We ran PBEsol on In2GaAlO6 in R3 (+2% uniaxial strain along [0001]) and found that its volume is 11 Å³/atom.
When BaSrIrO4 in I4mm (+4.5% shear strain between [110] and [001]) is calculated with PW91, the calculated band gap is 0.0 eV.
When zinc tin nitride in P3m1 is calculated with PBE (remark: doubtful: it includes the strain energy of another functional's geometry), the energy of formation is 0.2 eV/atom.
When La3V2B3C3 in P63/m is calculated with PBE, the calculated gap between filled and empty bands at the mesh's k-points, which can be wider than the band gap (0 if under 0.1 eV) is 0.00 eV.